First-principles data

Q: What does r²SCAN+SOC give for antimony replacing phosphorus (Sb(P)) in CuPS₃ (space group P4₂/mnm, #136) (substituted fraction x = 1/8) (remark: doubtful: it includes the strain energy of another functional's geometry)?
A: The substitution energy is 0.95 eV.

Q: What does DFT-PBEsol give for BaSr2Mn2Si4O14 (space group C2)?
A: The theoretical band gap is 1.08 eV.